An N atom (in C6H14N; bonded to 2 C, and to In of the surface) of the adsorbed product of the step SiH3(NiPr2) → SiH3* + NiPr2* on bare (110) face of InAs (coverage 0.64 per nm²) was studied in PBEsol ΔSCF on r2SCAN+rVV10 geometries (remark: not checked against measurements; the product may have lower forms), where its N 1s XPS chemical shift vs. the N atom bonded to 2 C and Si in the free SiH3(NiPr2) molecule equals -2.33 eV.
An N atom (bonded to 2 C and Hf, and to Hf of the surface) of intact adsorbed HfCp(NMe2)3 on F-terminated m-HfO2(-111) (18.3 F nm⁻²) (coverage 0.76 per nm²) was studied in PBEsol ΔSCF on r2SCAN+rVV10 geometries (remark: not checked against measurements; the surface is metastable, as it has a lower form; a bond of the surface opens), where its core-level N 1s binding-energy shift relative to N bonded to 2 C and Hf in gaseous HfCp(NMe2)3, a mean over 3 such atoms equals 2.74 eV.
Within HSE06 ΔSCF on r2SCAN+rVV10 geometries, an N atom (in C7H11HfN; bonded to 2 C and Hf; accepting 2 H bonds from O) of the adsorbed product of the step O-H* + O-Hf(C5H5)(NMe2)2* → (O)2Hf(C5H5)(NMe2)* + HNMe2 (earlier: HfCp(NMe2)3 binds at O-H and loses NMe2 as HNMe2) on hydroxylated hexagonal La2O3(0001) (10.0 OH/nm²) (coverage 0.83 per nm²) (remark: not checked against measurements; one of several forms of this termination; the surface is metastable, as it has a lower form; the product may have lower forms; a little less sure, as it converged slowly) is found to have a core-level N 1s binding-energy shift relative to N bonded to 2 C and Hf in gaseous HfCp(NMe2)3, a mean over 3 such atoms of -0.86 eV.
An N atom (bonded to C and Ta) of intact adsorbed Ta(NtBu)(NEt2)3 on bare NiSi (010) substrate (Pnma axes, b < a, c) (coverage 0.44 per nm²) was studied in PBEsol ΔSCF on r2SCAN+rVV10 geometries (remark: not checked against measurements; the thin slab distorts; the surface is metastable, as it has a lower form; a charge-transfer final state, so the main line may lie higher), where its core-level N 1s binding-energy shift (relative to N bonded to C and Ta in gaseous Ta(NtBu)(NEt2)3, after adding the adsorbate-free surface's work function) equals 0.36 eV.
An N atom (bonded to 1 Ge at 1.87 Å and 3 Ga at 1.97 to 2.02 Å; bonded to the added Ge; 1.4 Å into the GaN from the interface at the Ga face (0001) of GaN) at a Ga dangling bond (backed by three N) with Ge in place of the Ga (charge +1; spin moment 1 μB; 0.7 Å into the GaN from the interface at the Ga face (0001) of GaN) in a stack of SiO2 on polar-face GaN was studied in HSE06 ΔSCF (remark: atoms' shifts narrowly missed their lab check; one small model of the interface; the mean of any spin-split line), where its ΔEB(N 1s) with respect to the mean EB inside the GaN without the defect equals 0.64 eV.
Within r2SCAN ΔSCF on r2SCAN+rVV10 geometries, an N atom (in C7H13HfN2; bonded to 2 C and Hf; accepting an H bond from N) of the adsorbed product of the step N-Hf(C5H5)(NMe2)2* + NH3 → N-Hf(C5H5)(NH2)(NMe2)* + HNMe2 (earlier: HfCp(NMe2)3 binds at N-H and loses NMe2 as HNMe2) on β-Si3N4 (0001) with surface densities of 6.0 nm⁻² for NH2 and 6.0 nm⁻² for NH (coverage 0.67 per nm²) (remark: not checked against measurements; the product may have lower forms) is found to have a core-level N 1s binding-energy shift relative to N bonded to 2 C and Hf in gaseous HfCp(NMe2)3, a mean over 3 such atoms of -1.05 eV, an initial-state effect on the N 1s CLBE shift, referenced to N bonded to 2 C and Hf in HfCp(NMe2)3 vapor, mean over 3 such atoms of -0.30 eV and a ΔEFS, final-state part of the N 1s CLS referenced to N bound to 2 C and Hf in gaseous CpHf(NMe2)3, mean of 3 such atoms of -0.75 eV.
An N atom (bonded to 2 C and Ga; accepting an H bond from O) of intact adsorbed Ga(NMe2)3 on amorphous InGaZnO4 surface at a coverage of 6.9 OH per nm² (coverage 0.86 per nm²) was studied in r2SCAN ΔSCF on r2SCAN+rVV10 geometries (remark: not checked against measurements; one small patch, and a learned potential made the glass; the surface is metastable, as it has a lower form; a bond of the surface opens), where its core-level N 1s binding-energy shift (relative to N bonded to 2 C and Ga in gaseous Ga(NMe2)3) equals -0.21 eV, its initial-state part of the N 1s shift (relative to N bonded to 2 C and Ga in gaseous Ga(NMe2)3) equals 0.70 eV and its final-state (screening) part of the N 1s shift (relative to N bonded to 2 C and Ga in gaseous Ga(NMe2)3) equals -0.91 eV.
An N atom (bonded to 2 C and Zr, and to Si of the surface; one of 2 alike) of intact adsorbed ZrCp(NMe2)3 on p(2×2) asymmetric-dimer reconstruction of clean Si(100) (coverage 0.85 per nm²) was studied in r2SCAN ΔSCF on r2SCAN+rVV10 geometries (remark: not checked against measurements; partly dissociated, with a bond stretched by over 18%), where its N 1s CLS relative to gas-phase ZrCp(NMe2)3 reference (N bonded to 2 C and Zr, mean over 3 atoms) equals 1.55 eV, its initial-state part of the N 1s shift (relative to N bonded to 2 C and Zr in gaseous ZrCp(NMe2)3, a mean over 3 such atoms) equals 3.18 eV and its final-state (screening) part of the N 1s shift (relative to N bonded to 2 C and Zr in gaseous ZrCp(NMe2)3, a mean over 3 such atoms) equals -1.63 eV.
Within HSE06 ΔSCF, an N atom (bonded to 3 Si at 1.69 to 1.83 Å; 3.5 Å from the defect's centre; 0.3 Å into the Si from the interface) at an N vacancy (charge +1; 3.2 Å into the amorphous Si2N2O from the interface) in a stack of Si2N2O on (001)-oriented Si (remark: atoms' shifts narrowly missed their lab check; one small model of the interface) is found to have a N 1s binding energy shift with respect to the same atom without the defect of 0.70 eV.
Within HSE06 ΔSCF on r2SCAN+rVV10 geometries, an N atom (in H3N2; bonded to 2 H and N, and to Al of the surface; donating an H bond to N) of the adsorbed product of the step N2H4 → NHNH2* + H* (N2H4 dissociates at a bond to H) on bare (10-10) face of AlN (coverage 1.08 per nm²) (remark: not checked against measurements; the product may have lower forms) is found to have a N 1s binding energy minus that of N bonded to 2 H and N in gaseous N2H4 of -0.24 eV.
An N atom (in C9H17N2O3Zr; bonded to 2 C and Zr, and to Zr of the surface; one of 2 alike) of the adsorbed product of the step O-Zr(C5H5)(NMe2)2* + O3 → O-Zr(NMe2)2(C5H5O3)* (earlier: ZrCp(NMe2)3 binds at O-H and loses NMe2 as HNMe2) on monoclinic ZrO2(-111) hydroxylated to 4.5 bridged OH groups/nm² (coverage 0.75 per nm²) was studied in PBEsol ΔSCF on r2SCAN+rVV10 geometries (remark: not checked against measurements; the product may have lower forms), where its N 1s CLS relative to gas-phase ZrCp(NMe2)3 reference (N bonded to 2 C and Zr, mean over 3 atoms) equals -0.25 eV.
An N atom (in C8H24N4Ta; bonded to 2 C and Ta) of the adsorbed product of the step Ta(NMe2)5 → Ta(NMe2)4* + NMe2* on adsorbate-free Mo (110) facet (coverage 0.89 per nm²) was studied in PBEsol ΔSCF on r2SCAN+rVV10 geometries (remark: not checked against measurements; the product may have lower forms; the hole is probably overscreened in this small cell; a charge-transfer final state, so the main line may lie higher), where its core-level N 1s binding-energy shift (relative to N bonded to 2 C and Ta in gaseous Ta(NMe2)5, a mean over 5 such atoms, after adding the adsorbate-free surface's work function) equals 0.43 eV.
Within r2SCAN ΔSCF on HSE06 geometries, an N atom (bonded to 3 Si at 1.71 to 1.76 Å; 3.6 Å from the defect's centre; 5.3 Å into the amorphous Si3N4 from the interface at the N face (000-1) of GaN) at an N vacancy (charge -1; 3.7 Å into the amorphous Si3N4 from the interface at the Ga face (0001) of GaN) in a stack of Si3N4 on polar-face GaN (remark: atoms' shifts narrowly missed their lab check; one small model of the interface; includes a wider rearrangement of the stack; atoms move off their sites; a lower structure may be missing) is found to have a N 1s binding energy shift with respect to the same atom without the defect of -0.44 eV.
An N atom (bonded to 2 C and Ti, and to W of the surface; one of 3 alike) of intact adsorbed Ti(NMe2)4 on bare W(110) (coverage 0.88 per nm²) was studied in PBEsol ΔSCF on r2SCAN+rVV10 geometries (remark: not checked against measurements; at best metastable, as a reacted form is lower), where its N 1s binding energy shift with respect to N bound to 2 C and one Ti in gas-phase TDMAT (work function of the adsorbate-free surface added) equals 0.73 eV.
Within r2SCAN ΔSCF on r2SCAN+rVV10 geometries, an N atom (bonded to C and Mo) of intact adsorbed Mo(NtBu)2(NMe2)2 on (2×2)-O_hcp/Ru(0001) at θ_O = 0.25 (coverage 0.57 per nm²) (remark: not checked against measurements) is found to have a core-level N 1s binding-energy shift (relative to N bonded to C and Mo in gaseous Mo(NtBu)2(NMe2)2, after adding the adsorbate-free surface's work function) of 0.27 eV, an initial-state part of the N 1s shift (relative to N bonded to C and Mo in gaseous Mo(NtBu)2(NMe2)2, after adding the adsorbate-free surface's work function) of 2.48 eV and a final-state (screening) part of the N 1s shift (relative to N bonded to C and Mo in gaseous Mo(NtBu)2(NMe2)2, after adding the adsorbate-free surface's work function) of -2.21 eV.
Within RPBE ΔSCF on r2SCAN+rVV10 geometries, an N atom (bonded to 2 C and Si, and to Pd of the surface; one of 2 alike) of intact adsorbed SiMe2(NMe2)2 on adsorbate-free Pd (111) facet (coverage 0.95 per nm²) (remark: not checked against measurements) is found to have a work-function-corrected N 1s BE shift (adsorbate-free surface Φ added) relative to N bonded to 2 C and Si in gas-phase Me2Si(NMe2)2 of 0.61 eV.
The Si-N pair (Si_C–N_C) in 4H-SiC (4H polytype, charge -1, on the C site with 4 Si at 1.89 Å and the C site with 4 Si at 1.88 to 1.90 Å, atom: N with 4 Si at 1.78 to 2.14 Å, part of the defect) was studied in HSE06 ΔSCF on r2SCAN geometries (remark: such values missed their lab check), where its N 1s core-level shift with respect to N_C in the +1 charge state equals -2.43 eV.
An N atom (bonded to 4 Ga at 1.86 to 2.01 Å; 3.2 Å from the defect's centre; 3.5 Å into the GaN from the interface at the N face (000-1) of GaN) at an N vacancy (charge +3; 3.6 Å into the GaN from the interface at the N face (000-1) of GaN) in a stack of coherently strained Al0.25Ga0.75N on GaN(0001) was studied in r2SCAN ΔSCF on HSE06 geometries (remark: atoms' shifts narrowly missed their lab check; one small model of the interface; the alloy is an ordered stand-in), where its N 1s binding energy shift with respect to the same atom without the defect equals 1.23 eV.
Within r2SCAN ΔSCF on r2SCAN+rVV10 geometries, an N atom (in C7H14HfN3; bonded to 2 C and Hf; accepting an H bond from O) of the adsorbed product of the step O-Hf(C5H5)(NMe2)2* + N2H4 → O-Hf(C5H5)(NMe2)(NHNH2)* + HNMe2 (earlier: HfCp(NMe2)3 binds at O-H and loses NMe2 as HNMe2) on hydroxylated α-cristobalite SiO2(101) (single silanols, 4.9 OH/nm²) (coverage 0.61 per nm²) (remark: not checked against measurements; the product may have lower forms) is found to have a core-level N 1s binding-energy shift relative to N bonded to 2 C and Hf in gaseous HfCp(NMe2)3, a mean over 3 such atoms of 0.69 eV, an initial-state effect on the N 1s CLBE shift, referenced to N bonded to 2 C and Hf in HfCp(NMe2)3 vapor, mean over 3 such atoms of 1.19 eV and a ΔEFS, final-state part of the N 1s CLS referenced to N bound to 2 C and Hf in gaseous CpHf(NMe2)3, mean of 3 such atoms of -0.50 eV.
Within HSE06 ΔSCF, an N atom (bonded to 3 Si at 1.74 to 1.87 Å; 2.6 Å from the defect's centre; 1.9 Å into the amorphous Si4O5N2 from the interface) at a Si dangling bond (backed by three Si, a centre of the Pb family) with added OH (charge 0; 0.7 Å into the Si from the interface) in a stack of Si4O5N2 on (001)-oriented Si (remark: atoms' shifts narrowly missed their lab check; one small model of the interface) is found to have a N 1s chemical shift from the average binding energy in the bulk-like region of the amorphous Si4O5N2 in the absence of the defect of 0.19 eV.
Within r2SCAN ΔSCF on r2SCAN+rVV10 geometries, an N atom (bonded to 2 C, and to Zn of the surface) of intact adsorbed pyridine on bare zinc-blende ZnS(110) (coverage 0.82 per nm²) (remark: not checked against measurements; less sure, as electrons probably drifted into a level that the hole pulls down) is found to have a N 1s core-level shift vs. N bonded to 2 C in gas-phase pyridine of 0.64 eV and a final-state (screening) part of the N 1s shift (relative to N bonded to 2 C in gaseous pyridine) of -1.75 eV.
The vacancy-Si pair (V_N–Si_B) in h-BN (at the measured lattice, charge -2, atom: N with 2 B at 1.42 Å and 1 Si at 1.96 Å, 2.0 Å from the defect) was studied in r2SCAN ΔSCF (remark: such values missed their lab check), where its N 1s core-electron binding energy shift (ΔCEBE) relative to the pristine lattice equals -3.10 eV, its initial-state contribution to the N 1s core-level shift relative to the perfect crystal equals -2.70 eV and its ΔEB(N 1s) due to final-state effects (vs. the pristine host) equals -0.40 eV.
Within HSE06 ΔSCF, an N atom (bonded to 1 H at 1.01 Å, 1 P at 1.70 Å and 1 Si at 1.73 Å; bonded to the added P; 0.5 Å into the amorphous Si3N4 from the interface) at a Si dangling bond (backed by three N) with P in place of the Si (charge 0; 2.1 Å into the amorphous Si3N4 from the interface) in a stack of SiO2 over Si3N4 (remark: atoms' shifts narrowly missed their lab check; one small model of the interface) is found to have a N 1s binding energy shift with respect to the same atom without the defect of 0.23 eV.
An N atom (in a molecule with no bond to the surface; bonded to 2 C and Ta; N-C 1.45 Å, N-Ta 1.98 Å) of intact adsorbed Ta(NMe2)5 on hydroxylated α-Al2O3(0001) surface with 15.3 bridging OH groups per nm² (coverage 0.73 per nm²) was studied in HSE06 ΔSCF on r2SCAN+rVV10 geometries (remark: not checked against measurements), where its core-level N 1s binding-energy shift (relative to N bonded to 2 C and Ta in gaseous Ta(NMe2)5, 1.45, 1.45 and 1.98 Å from its heavy neighbours) equals -0.59 eV.
Within r2SCAN ΔSCF on HSE06 geometries, an N atom (bonded to 1 H at 1.03 Å and 3 Si at 1.79 to 2.00 Å; bonded to the added H; 0.2 Å into the amorphous Si3N4 from the interface) at interstitial H (charge +1; 0.4 Å into the Si from the interface) in a stack of Si3N4 on (001)-oriented Si (remark: atoms' shifts narrowly missed their lab check; one small model of the interface) is found to have a N 1s binding energy shift with respect to the same atom without the defect of 2.28 eV.
Within r2SCAN ΔSCF, an N atom (bonded to 6 Ti at 2.05 to 2.14 Å; 3.0 Å from the defect's centre; 1.1 Å into the electrode from the electrode's outer plane that the polarization points towards) at C on N's site (1.1 Å into the electrode from the electrode's outer plane that the polarization points towards) in a stack of orthorhombic Hf0.5Zr0.5O2 sandwiched between two TiN(111) electrodes with 5.6 extra O/nm² (remark: atoms' shifts narrowly missed their lab check; one small model of the interface; the oxide has a head-to-head domain wall) is found to have a N 1s binding energy shift with respect to the same atom without the defect of -0.11 eV.
Within r2SCAN ΔSCF on r2SCAN+rVV10 geometries, an N atom (bonded to 2 H and C, and to Ir of the surface; donating 2 H bonds to O) of intact adsorbed tBuNH2 on Ir(111), with a quarter layer of O in fcc hollows (2×2) (coverage 0.98 per nm²) (remark: not checked against measurements) is found to have a core-level N 1s binding-energy shift (relative to N bonded to 2 H and C in gaseous tBuNH2, after adding the adsorbate-free surface's work function) of 0.43 eV, an initial-state part of the N 1s shift (relative to N bonded to 2 H and C in gaseous tBuNH2, after adding the adsorbate-free surface's work function) of 3.45 eV and a final-state (screening) part of the N 1s shift (relative to N bonded to 2 H and C in gaseous tBuNH2, after adding the adsorbate-free surface's work function) of -3.02 eV.
Within RPBE ΔSCF on r2SCAN+rVV10 geometries, an N atom (in C2H6N; bonded to 2 C, and to Ti of the surface) of the adsorbed product of the step Sn(NMe2)4 → Sn(NMe2)3* + NMe2* on bare (100) face of TiN (coverage 0.86 per nm²) (remark: not checked against measurements; the product may have lower forms; the hole is probably overscreened in this small cell) is found to have a work-function-corrected N 1s binding energy shift (adsorbate-free surface Φ added) from N bonded to 2 C and Sn in tetrakis(dimethylamido)tin(IV) vapour of -2.79 eV.
Within PBEsol ΔSCF on r2SCAN+rVV10 geometries, an N atom (bonded to 2 C and Si, and to Ga of the surface) of intact adsorbed SiH(NMe2)3 on bare (110) face of GaAs (coverage 0.74 per nm²) (remark: not checked against measurements) is found to have a N 1s core-level shift relative to N bonded to 2 C and Si in gas-phase SiH(NMe2)3 of 0.50 eV.
Within PBEsol ΔSCF on HSE06 geometries, an N atom (bonded to 2 H at 1.03 to 1.04 Å, 1 Si at 1.79 Å and 1 Ga at 1.99 Å; bonded to the added H; 1.2 Å into the amorphous Si3N4 from the interface at the metal face (0001) of Al0.25Ga0.75N) at interstitial H (charge +1; 1.8 Å into the amorphous Si3N4 from the interface at the metal face (0001) of Al0.25Ga0.75N) in a stack of Si3N4 on polar-face Al0.25Ga0.75N (remark: atoms' shifts narrowly missed their lab check; one small model of the interface; includes a wider rearrangement of the stack; a bond of the stack has broken; includes this model's interface dipole; not converged with the cell's size) is found to have a ΔEB(N 1s) with respect to the mean EB inside the Al0.25Ga0.75N without the defect of 1.53 eV and a N 1s initial-state shift with respect to the average binding energy in the interior of the Al0.25Ga0.75N without the defect of 0.62 eV.
Sc on Ga's site next to Sc on Ga's site in wurtzite GaN (P63mc) (charge 0, atom: N with 4 Ga at 1.96 to 1.98 Å, 3.1 Å from the defect) was studied in PBEsol ΔSCF on r2SCAN geometries (remark: such values missed their lab check), where its N 1s core-electron binding energy shift (ΔCEBE) relative to the pristine lattice equals 0.08 eV.
An N atom (bonded to 5 Ta at 2.08 to 2.22 Å; 2.1 Å from the defect's centre; 1.5 Å into the electrode from the electrode's outer plane) at interstitial H (3.2 Å into the electrode from the electrode's outer plane) in a stack of amorphous HfO2 between TaN(001) electrodes with 4.8 more O per nm² was studied in r2SCAN ΔSCF (remark: atoms' shifts narrowly missed their lab check; one small model of the interface; the stack has a lower, rebuilt form), where its N 1s binding energy shift with respect to the same atom without the defect equals -0.86 eV.